Within PBEsol, CaMgTe<sub>2</sub> (space group #63) is found to have a lowest optical phonon at the zone centre (negative if imaginary) of 14.48 cm⁻¹, a mean electronic relative permittivity of 7.022 and a long-wavelength refractive index (mean over directions) of 2.650.
Cd2HgZnS4 (space group Amm2) was studied in PET-OMAD-S (machine-learned potential), where its lowest optical phonon at the zone centre (negative if imaginary) equals 27.14 cm⁻¹, its mean lattice thermal conductivity at 300 K equals 2.374 W/(m K) and its mean lattice thermal conductivity at 300 K with a single isotope of each element equals 2.428 W/(m K).
NbMoS3Se (space group P3m1) was studied in rVV10, where its lowest optical phonon at the zone centre (negative if imaginary) equals 23.68 cm⁻¹.
Within PBEsol, Ge<sub>3</sub>SnO<sub>6</sub> (space group #148) is found to have a lowest optical phonon at the zone centre (negative if imaginary) of 44.74 cm⁻¹.
Within r²SCAN, HfZr<sub>4</sub> (space group #71) (remark: doubtful: the cells may differ in a second way, such as a distortion that only some of them made, so their differences needn't come from the stated change) is found to have a lowest optical phonon at the zone centre (negative if imaginary) of 71.20 cm⁻¹.
Pb<sub>3</sub>Zn<sub>2</sub>S<sub>2</sub>Se<sub>3</sub> (space group #160) was studied in PET-OMat-S (machine-learned potential), where its lowest optical phonon at the zone centre (negative if imaginary) equals -36.82 cm⁻¹.
Within PBEsol, Y<sub>2</sub>Sc<sub>2</sub>AlN<sub>5</sub> (space group #71) is found to have a lowest optical phonon at the zone centre (negative if imaginary) of -260.2 cm⁻¹.
BaGa<sub>6</sub> (space group #123) was studied in PET-MAD-S 1.6 (machine-learned potential), where its lowest optical phonon at the zone centre (negative if imaginary) equals 24.61 cm⁻¹.
Within PET-OMAD-S (machine-learned potential), HgCd<sub>2</sub>Sn<sub>2</sub>Te<sub>5</sub> (space group #44) is found to have a lowest optical phonon at the zone centre (negative if imaginary) of 26.74 cm⁻¹.
Within SevenNet-0 (machine-learned potential), HfTiNbN3 (space group I4mm) is found to have a lowest optical phonon at the zone centre (negative if imaginary) of 85.35 cm⁻¹.
Cu<sub>3</sub>Te<sub>2</sub> (space group #164) was studied in HSE06, where its lowest optical phonon at the zone centre (negative if imaginary) equals 72.69 cm⁻¹.
LaTaN<sub>2</sub>O (space group #46) was studied in PBEsol, where its lowest optical phonon at the zone centre (negative if imaginary) equals 27.22 cm⁻¹, its mean electronic relative permittivity equals 10.32 and its long-wavelength refractive index (mean over directions) equals 3.213.
Within PBEsol, CsK<sub>4</sub>CuO<sub>2</sub>Se (space group #123) (+1.5% [001] uniaxial strain, lateral dimensions fixed) is found to have a lowest optical phonon at the zone centre (negative if imaginary) of 49.93 cm⁻¹.
Within PET-OMAD-S (machine-learned potential), Hf<sub>2</sub>InN (space group #160) is found to have a lowest optical phonon at the zone centre (negative if imaginary) of 71.36 cm⁻¹.
Sc<sub>4</sub>Zr<sub>2</sub>In<sub>2</sub>ON (space group #139) was studied in PET-OMat-S (machine-learned potential), where its lowest optical phonon at the zone centre (negative if imaginary) equals 89.06 cm⁻¹.
Within PBEsol, Ti2RuZn (space group P4/mmm) (+2% uniaxial strain along [001]) is found to have a lowest optical phonon at the zone centre (negative if imaginary) of 153.0 cm⁻¹.